First-principles data

According to r2SCAN with semicore states, an In atom (bonded to 5 O at 2.08 to 2.16 Å) in amorphous In-Ga-Zn-O (In:Ga:Zn = 1:1:2) (defect-free quenched configuration #3) (remark: such values missed their lab check, which had only other elements; a learned potential made the glass) has an indium-115 quadrupolar coupling C_Q of 126 MHz.
At the r2SCAN+rVV10//rev-vdW-DF2 level, the reaction C2H4* → 2 CH2* on Al-terminated θ-CuAl2(001) (remark: not checked against measurements) shows an energy change of the surface reaction, each species adsorbed on its own of -0.85 eV.
According to scalar-relativistic ωB97M-V, an isolated neutral Y–Cs atom pair (lowest-lying state found, classical elastic scattering, repulsive part of the interaction, vs. relative kinetic energy) (remark: not checked against measurements) has an elastic momentum-transfer cross section Q_m at 100 eV of 6.11 Å², an elastic momentum-transfer cross section Q_m at 300 eV of 3.67 Å², an elastic momentum-transfer cross section Q_m at 1000 eV of 1.93 Å² and an elastic momentum-transfer cross section Q_m at 3000 eV of 1.02 Å².
According to rev-vdW-DF2, SiH2OH adsorbed on Si-terminated Mo5Si3(110) has a sum of net atomic Bader charges over the adsorbate of -0.16 e, an adsorption-induced work function change at a coverage of one adsorbate per 1.01 nm² of 0.21 eV and a top harmonic vibrational frequency of the adsorbed species of 3673 cm^-1.